| formula | symmetry | theory | V/N [Å³/atom] |
|---|---|---|---|
| VPt5Ag2 | I4/mmm, No. 139 | r2SCAN meta-GGA | 15.4 |